First-principles data

At the HSE06 (relaxed in HSE06) level, low-density amorphous InGaZnO₄ (mass density 5.24 g/cm³) containing an F_i defect (site where it relaxes to a fluoride ion in charge state -1, F coordinated to two In atoms at 2.16 and 2.18 Å, EF at the CBM, relative to ½F₂) (remark: a learned potential made the glass; not checked against measurements; one site in one model) shows a ΔEf (charge -1) of -3.38 eV.
According to r2SCAN+rVV10//rev-vdW-DF2, SiH3SiH2SiH2 adsorbed on Ni-terminated δ-Ni2Si(100) (axes b < a < c) precovered with 22.9 Ni per nm² (lateral cell area: 1.05 nm²) (remark: the same calculation in rev-vdW-DF2 missed its lab check on clean surfaces; may include the slab's own magnetism) has a formation energy relative to SiH₄(g) and H₂(g) of -2.84 eV.
According to optB88-vdW//rev-vdW-DF2, Rh(100) with adsorbed cyclo-CCH₂CHCHCCH₂CHCH (remark: the same calculation in rev-vdW-DF2 missed its lab check) has a formation energy relative to CH₄(g) and H₂(g) of 6.68 eV.
According to HSE06, the N-for-O substitution in amorphous Ga-Zn oxide with 2 Ga to every 1 Zn (O site, originally CN = 3 with r(O–Ga) = 1.82, 1.95 Å and r(O–Zn) = 1.98 Å, EC − EF = 0, w.r.t. ½N₂ and ½O₂) (remark: a learned potential made the glass; not checked against measurements, and a related check on crystals missed; a single hole may be bound too weakly; one site in one model) has a ΔEf (charge 0) of 4.33 eV.
According to RPBE//rev-vdW-DF2, SiH3 adsorbed on Si-terminated NbSi2(10-12) precovered with 3.9 N(CH3)2 per nm² (1.53 nm² cell) (remark: the same calculation in rev-vdW-DF2 missed its lab check on clean surfaces) has a formation energy relative to SiH₄(g) and H₂(g) of 0.44 eV and a ΔΔE_ads vs. clean surface (positive = weaker binding) of 0.84 eV.
At the HSE06 level, an O vacancy near the interface of SiO₂ on the polar faces of Al₀.₂₅Ga₀.₇₅N (4.4 Å into the amorphous SiO2 from interface 1, the metal face, (0001), of Al0.25Ga0.75N against SiO2, at a site bonded to 2 Si, Fermi level at the VBM of Al0.25Ga0.75N, against O2 molecules) (remark: one site in one model; includes a wider rearrangement of the stack; not converged with the cell's size; not checked against measurements) shows a ΔEf, charge state +2 of -0.26 eV and a ΔEf, charge state +1 of 2.21 eV.
At the r2SCAN level, the N-for-O substitution in amorphous Ga-Zn oxide with 1 Ga to every 2 Zn (mean across sites, EF at CBM, reservoirs ½N₂ and ½O₂) (remark: a learned potential made the glass; not checked against measurements, and a related check on crystals missed; a single hole may be bound too weakly) shows a ΔEf (charge 0) of 4.43 eV.
At the r2SCAN+rVV10//rev-vdW-DF2 level, CH₂C(O)CHCCH/NiAl(100) (Al-terminated) (remark: the same calculation in rev-vdW-DF2 missed its lab check) shows a formation energy relative to CH₄(g), H₂O(g) and H₂(g) of 3.81 eV.
According to rev-vdW-DF2, SiH₃SiHSiH₃_ad on the Si termination of tetragonal MoSi₂(112) already bearing F adatoms at an areal density of 14.5 nm⁻² (lateral cell area: 1.24 nm²) (remark: this method missed its lab check on clean surfaces; the surface itself rearranges; the layer rearranges into a higher form than its reference, and a lower one may exist; the layer has a lower arrangement that the search missed; may include a further rebuilding of the surface) has a formation energy relative to SiH₄(g) and H₂(g) of 0.26 eV and a ΔΔE_ads vs. clean surface (positive = weaker binding) of 1.34 eV.
According to HISS, interstitial C near the interface of nitrided SiO2 on the polar faces of 4H-SiC (0.6 Å into the amorphous SiO2 from interface 2, the C face, (000-1), of 4H-SiC against nitrided SiO2, bonded to 2 C at charge +2, bonded to 1 C + 3 Si at charge -2, Fermi level at the VBM of 4H-SiC, against graphite) (remark: one site in one model; its depth differs with its charge; not checked against measurements) has a ΔEf, charge state -2 of 10.20 eV.
According to HSE06 (relaxed in HSE06), self-trapped holes (a peroxide at charge +2) in amorphous Ga-Zn oxide (Ga:Zn = 1:5) (atoms within a few Å of an O site at the top of the valence band, original bond lengths to Ga of 1.89 Å and to Zn of 2.02, 2.08 and 2.16 Å, EF at EC, against the perfect film) (remark: a learned potential made the glass; not checked against measurements, and a related check on crystals missed; one site in one model) has a ΔEf (charge +2) of 3.03 eV.
At the rev-vdW-DF2 level, AlH(acac) adsorbed on Al/Cu-terminated η2-CuAl(001) (axes b < c < a) (acac: acetylacetonate) (remark: this method missed its lab check) shows a formation energy taking Al(s), CH₄(g), H₂O(g) and H₂(g) as the reference states of 1.80 eV.
According to RPBE//rev-vdW-DF2, CHC(C)NH adsorbed on Co/Si-terminated CoSi2(110) (remark: the same calculation in rev-vdW-DF2 missed its lab check) has a formation energy relative to CH₄(g), NH₃(g) and H₂(g) of 5.09 eV.
At the HSE06 level, Cu_In defect near the interface between amorphous HfO₂ and the amorphous In₃GaZn₂O₈ beneath it (0.6 Å into the amorphous In3GaZn2O8 from interface 2, at a site bonded to 6 O, Fermi level at the VBM of amorphous In3GaZn2O8, against fcc Cu and tetragonal In) (remark: one site in one model; a hybrid's energy for a metal is a doubtful reference; not checked against measurements) shows a ΔEf, charge state -1 of 4.88 eV and a ΔEf, charge state -2 of 8.40 eV.
At the optB88-vdW//rev-vdW-DF2 level, AlH2 adsorbed on Al-terminated Al3Ta(110) precovered with 17.9 Ta per nm² (1.4 nm² cell) (remark: the same calculation in rev-vdW-DF2 missed its lab check on clean surfaces; an adsorbed state may be short-lived) shows a reaction energy for formation from Al(s) and H₂(g) of -2.27 eV and a ΔΔE_ads vs. clean surface (positive = weaker binding) of -2.06 eV.
According to optB88-vdW//rev-vdW-DF2, HfH(cyclo[CCHCHCHCH]) adsorbed on Hf/N-terminated HfN(100) (remark: the same calculation in rev-vdW-DF2 missed its lab check) has a reaction energy of formation from solid hafnium, gaseous CH₄ and gaseous H₂ of 3.96 eV.